Computed values

Formula & System & Theory & Remark & IR intensity per cell with the field normal to the surface [km/mol] \\
\hline
alpha-cristobalite SiO$_2$ (101) surface carrying 4.9 × 10¹⁴ single silanols/cm² & band of the symmetric C-H stretch of CH3 bonded to C (6 modes per cell) at the reacting site after the step O-H* + Mo(NtBu)2(NMe2)2 → O-Mo(NtBu)2(NMe2)* + HNMe2, 1.6 nm² per periodic cell & DFT-PBEsol & not checked against measurements; the product may have lower forms & 25 \\
Si(100)-(2×1), with one OH and one H on each dimer, and every OH on the same side of the row & band of the Si-H stretch of SiH bonded to three Si (2 modes per cell) at the reacting site before the step O-H* + MoO2Cl2 → O-MoO2Cl* + HCl, 1.2 nm² cell & r2SCAN+rVV10 & not checked against measurements; this method's intensities are noisy on Si and Ge, and weak ones by twofold or more & 38 \\